Computed values

Si(111) with one Cl on each top Si atom, etch step Cl(g) → Cl (on the site's own Si), with the surface's Si-Si and Si-Si (the named bond) parted (the first reaction of Cl• near the Si-Si back bond of (*Si)2SiCl2; once the site has reacted with 1 Cl2), 1.15 nm² cell by HSE06-D3(BJ)//r2SCAN+rVV10 (remark: not checked against measurements; an adsorbed atom starts beneath the surface; includes the strain of a crowded layer; without the halogen atom's spin-orbit coupling) → adsorption energy before reaction (negative if bound) -0.31 eV
3C-SiC:N (F-43m, [N] = 1.8×10²¹ cm⁻³, 3.7% of C sites), periodic array of neutral dopants, at the undoped r2SCAN lattice, no spin-orbit coupling by LAK on r2SCAN geometries (remark: not checked against measurements) → Fermi level above the conduction band edge (undoped host with as many electrons in jellium) 0.699 eV
gaseous BH2F, name: fluoroborane by binary-encounter-Bethe (BEB) theory on Hartree-Fock orbitals with an ωB97M-V threshold (remark: not checked against measurements) → peak total electron-impact ionization cross section 3.35 Å², electron energy at the peak of the ionization cross section 92 eV
bare Cu(111), etch step CF4(g) → CF3 (on 1 Cu) + F (on 3 Cu) (CF4 breaking its C-F bond), 0.88 nm² cell by transition-state theory on r2SCAN+rVV10 (remark: not checked against measurements) → log10 of the rate of crossing the barrier in s⁻¹ (from the gas at 1 Torr, per free site, 25 °C) -23.9, log10 of the rate of crossing the barrier in s⁻¹ (from the gas at 1 Torr, per free site, 250 °C) -11.8, log10 of the rate of crossing the barrier in s⁻¹ (from the gas at 1 Torr, per free site, 600 °C) -5.1, log10 of the rate constant of crossing the barrier in s⁻¹ (from the adsorbed state, 25 °C) -17.0, log10 of the rate constant of crossing the barrier in s⁻¹ (from the adsorbed state, 250 °C) -3.8
gas-phase dissociative electron attachment e⁻ + ZrCl3(NHMe) → ZrCl2(NHMe) + Cl⁻ by PBE0-D3(BJ)//ωB97X-D3(BJ) (remark: not checked against measurements) → thermochemical threshold energy at 0 K 1.43 eV
MoF6 adsorbed on bare amorphous InGaZnO4, coverage 0.86 per nm², intact by ωB97M-V//r2SCAN+rVV10 (remark: not checked against measurements; partly dissociated, with a bond stretched by over 18%; one small patch, and a learned potential made the glass; a bond of the surface opens) → adsorption energy (negative if bound) -2.76 eV
Σ13 (431)[-111] symmetric tilt grain boundary in fluorite CoSi2 by PBEsol + Landauer transport (remark: the same calculation in r2SCAN missed its lab check on pure metals' clean boundaries) → specific resistance 1.98 fΩ m², mean electron reflection probability 61.6 %, Landauer conductance per area 0.3114 ×10¹⁵ S/m²
polar orthorhombic (Pca21) ZrO2 with Ca on 3.12% of the cation sites and compensating vacancies on 1.56% of the O sites, (001) film at -1% biaxial strain, one quasi-random Zr31CaO63 cell, uniform polarization reversal with the polar and spacer layers swapping roles by HSE06 on r2SCAN+rVV10 geometries → calculated band gap (at the transition state) 5.3 eV
gas-phase dissociative ionization e⁻ + MoOCl(OiPr) → MoO(OiPr)⁺ + Cl + 2 e⁻ by B2GP-PLYP-D3(BJ)//ωB97X-D3(BJ) (remark: not checked against measurements) → thermochemical threshold energy at 0 K 11.76 eV
amorphous Si-O-C network in which 9% of the atoms are C and none are H (model stoichiometry Si42C10O64), reaction Si-C + H2O → Si-OH + H-C of one molecule with one Si-C bond, at one 1.98 Å bond picked for a low product, with the attacked Si bonded to 3 O and 1 C, and the leaving C to 4 Si at angles of 108°, 108° and 120° to the bond by PBE0-D3(BJ) on r2SCAN+rVV10 geometries (remark: the same calculation in r2SCAN+rVV10 missed its lab check on reaction energies; the glass is a bond-switching model) → reaction energy (from the free gas and the empty glass, negative if favourable) -2.01 eV
Sc at the Σ5 [001] symmetric tilt grain boundary with (210) boundary plane in fcc Rh, 1.24 solute atoms per nm² by PBEsol (remark: the same calculation in r2SCAN missed its lab check) → segregation energy from its most stable site in bulk Rh (negative if bound) (most stable site) -0.63 eV
the gas-phase dissociative ionization e⁻ + W(O)H2 → W(O)H⁺ + H + 2 e⁻ by r2SCAN-D4//ωB97X-D3(BJ) (remark: not checked against measurements) → thermochemical threshold energy at 0 K 11.20 eV